Simulation summary

Formula & Case & Method & Average net Bader charge of 3 arsenic atoms at a distance of 2.1 Å from the defect centre [e] & Average net Bader charge of 3 gallium atoms at a distance of 3.2 Å from the defect centre [e] & Bader charge on a single As atom at 3.4 Å from the defect centre [e] & Average net Bader charge of 3 arsenic atoms at a distance of 3.8 Å from the defect centre [e] & Average net Bader charge of 4 gallium atoms at a distance of 4.1 Å from the defect centre [e] & Average net Bader charge of 3 gallium atoms at a distance of 4.9 Å from the defect centre [e] \\
\hline
GaAs & B–H complex (B$_{Ga}$–H$_{i}$), charge -1 & DFT-r2SCAN & -0.54 & 0.67 & -0.58 & -0.67 & 0.67 & 0.64 \\